Simulation summary

## magnesium beryllium arsenide (MgBe₂As₂) (#164), (11-20) facet, 11.3 Å film
DFT-PBEsol results
calculated energy band gap: 0.76 eV

## Al2PAs (P3m1)
rSCAN results
calculated energy band gap: 2.06 eV

## scandium gallium nitride (Sc₂GaN₃) (#36)
DFT-PBEsol results
calculated energy band gap: 0.94 eV

## aluminum indium oxide (AlInO₃) (#161)
r²SCANh results
calculated energy band gap: 4.03 eV

## CuPt-ordered GaAlAs2 (R3m), (11-20) surface, 12.1 Å film
HSE06@PBE results
calculated energy band gap: 1.55 eV

## Sc3In2N5 (C2/m)
DFT-PBE results
calculated energy band gap: 1.20 eV

## titanium iridium oxide (TiIrO₄) (#65), (010) facet, 13.0 Å film
PW91 results
calculated energy band gap: 0.00 eV

## AsIn₃NP (#8)
DFT-r2SCAN results
calculated energy band gap: 0.00 eV